DFT results

Q: What does r2SCAN give for Sb(Sn) in barium zirconium tin oxide (Ba2ZrSnO6) in Fm-3m (sublattice concentration 1/4) (remark: doubtful)?
A: The total magnetization of the cell is 0.407 μB and the largest single-site spin moment (m_max) is 0.072 μB.

Task: estimate the r²SCAN+SOC result for the (0001) surface plane of Ni-In compound Ni2In3 in P-3m1 (5.4 Å thick) (remark: doubtful: it includes the strain energy of another functional's geometry).
Answer: γ_surf 1.13 J m⁻²

Task: estimate the LDA result for a sheet of 1T-TiSe2 in P-3m1 (1 layer).
Answer: density of states within about 0.2 eV of the Fermi energy 0.317 states/eV per atom

Q: What does PBE+D3(BJ) give for As(Te) in trigonal tellurium (+1.2% biaxial strain in the (0001) plane, 1/27 doping)?
A: The ΔE_sub is 0.14 eV.

Q: What does HSE06@PBE give for BiNbC2 in R3m?
A: The calculated VBM–CBM gap is 0.87 eV.

Task: estimate the SevenNet-l3i5 (machine-learned potential) result for indium hafnium oxide (In2Hf2O7) in C2/m (remark: doubtful: the cell is unstable against strain in DFT).
Answer: Voigt–Reuss–Hill shear modulus 28.73 GPa, Hill-averaged Young's modulus 79.09 GPa, Poisson's ratio (Voigt–Reuss–Hill average) 0.376, aggregate compressional wave velocity V_P 4.630 km s⁻¹, speed of sound (shear waves, polycrystal) 2.061 km s⁻¹ and Debye temperature from elastic constants 277.1 K

In experiments on the (110) surface of InSb (F-43m), the electron affinity is 4.59 eV (single crystal, (110) face, photoelectric threshold minus gap).
Q: What does rev-vdW-DF2 give for the (110) surface of zinc-blende InSb in F-43m (4.6 Å film)?
A: The conduction band minimum below the vacuum level is 3.95 eV.

Task: estimate the MEAM (force field) result for the Mn-Fe compound MnFe3 in C2/m.
Answer: lowest Γ-point phonon frequency excluding acoustic modes (imaginary reported as negative) 103.4 cm⁻¹

Q: What does PBE+D3(BJ) give for the (11-20) surface plane of cadmium mercury selenide (CdHgSe2) in P3m1 (6.6 Å thick)?
A: The conduction band minimum below the vacuum level is 4.36 eV.

Task: estimate the LDA result for the HZO(010) surface in P21/m (7.2 Å thick).
Answer: conduction band minimum below the vacuum level 2.81 eV

Task: estimate the PET-MAD-S 1.6 (machine-learned potential) result for the (11-20) surface plane of scandium indium nitride (Sc3InN4) in R-3m (8.1 Å thick).
Answer: γ_surf 2.72 J m⁻²

Task: estimate the LDA result for Al(Sn) in SiSn in R-3m (doped with 12.5% aluminum).
Answer: density of states within about 0.4 eV of the Fermi energy 0.214 states/eV per atom

Task: estimate the LDA result for a neutral S vacancy (next to 3 Zr) in ZrMoS4 in P-6m2 (24-atom cell, from the pure elements) (remark: doubtful: it includes the strain energy of another functional's geometry).
Answer: energy of formation 2.76 eV

Task: estimate the PBE+D3(BJ) result for a sheet of Ga2TeSe in R3m (4 layers) (remark: doubtful).
Answer: conduction band minimum below the vacuum level 5.06 eV

Q: What does PBEsol give for MgCo2 in P63/mmc?
A: The formation energy from the elements is 0.00 eV atom⁻¹.

Q: What does HSE06 give for the SnPbSTe(010) surface in Cm (6.6 Å thick)?
A: The calculated minimum direct energy gap is 1.084 eV.